compound	symmetry	system	functional	result
RuIr	P-6m2	+0.5% biaxial strain in the (10-10) plane	SCAN	near-Fermi-level density of states (DOS, window half-width ≈ 0.2 eV) 0.808 states/eV per atom; average band velocity magnitude at E$_F$ 5.924 10⁵ m/s
TaSi$_3$C$_2$Ge$_2$	No. 156	-	DFT-LDA	near-Fermi-level density of states (DOS, window half-width ≈ 0.2 eV) 0.416 states/eV per atom
Mo$_2$W	No. 69	ε$_{biax}$ = -1.5% in the (001) plane	DFT (PBE)	near-Fermi-level density of states (DOS, window half-width ≈ 0.2 eV) 0.545 states/eV per atom; average band velocity magnitude at E$_F$ 7.733 10⁵ m/s; strain energy 11.00 meV per atom; average in-plane normal stress (+ tensile, − compressive) -7.467 GPa
δ2-MoN	-	+3% uniaxial deformation along [11-20]	DFT-LDA	near-Fermi-level density of states (DOS, window half-width ≈ 0.2 eV) 0.475 states/eV per atom; average band velocity magnitude at E$_F$ 6.782 10⁵ m/s
ZrSnSe4	-	sheet, -0.5% uniaxial strain along a shortest lattice vector	WC	near-Fermi-level density of states (DOS, window half-width ≈ 0.2 eV) 0.197 states/eV per atom
TiWO$_4$	No. 65	-0.5% uniaxial deformation along [001]	DFT (PBEsol)	near-Fermi-level density of states (DOS, window half-width ≈ 0.2 eV) 0.583 states/eV per atom; strain energy 0.283 meV per atom; uniaxial stress (+ tensile, − compressive) -1.511 GPa
VTi$_2$Hf$_2$Si$_3$	No. 6	ε$_{biax}$ = +0.75% in the (010) plane	DFT (PBE)	near-Fermi-level density of states (DOS, window half-width ≈ 0.2 eV) 0.677 states/eV per atom; spin polarization around the Fermi energy 2.15 %; largest atomic spin magnetic moment 0.468 μ_B; strain energy 1.119 meV per atom; average in-plane normal stress (+ tensile, − compressive) 1.404 GPa
rocksalt TiC	-	-	DFT (PBEsol)	near-Fermi-level density of states (DOS, window half-width ≈ 0.2 eV) 0.152 states/eV per atom